First-principles data

Formula & Symmetry & Theory & Polycrystalline longitudinal sound velocity [km s⁻¹] & S-wave velocity of the polycrystalline material [km s⁻¹] & Debye temperature ΘD from the average sound velocity [K] \\
\hline
orthorhombic Mg2ZnCdPt2O8 & #44 & PBEsol & 5.258 & 2.528 & 374.2 \\